DFT results

r2SCAN+rVV10 predicts that SbSe3 (P2_1, no. 4) has a density of 5.18 g/cm³, an energy above competing phases of 65 meV/atom and a cohesive energy of 2.84 eV/atom.